We ran r²SCAN on Ba₄Ir₂Pt₂C₃N (space group Fmmm, No. 69) (remark: without LO-TO splitting) and found that its highest-frequency Γ mode without LO–TO splitting is 855 cm-1.